Calculations on the gas-phase ion-pair formation e⁻ + GeEtCl2 → GeCl2⁻ + C2H5⁺ + e⁻ with CCSD(T)//ωB97X-D3(BJ) (remark: not checked against measurements) yield a thermochemical threshold energy at 0 K of 7.84 eV.

With B3LYP-D4/C-PCM with 12 explicit outer waters, we obtain for C3H2O4²⁻(aq) (singlet; ligand, in any protonation state: malonate) a mean number of hydrogen bonds donated to the outer waters of 0.0 and a mean number of hydrogen bonds accepted from the outer waters of 9.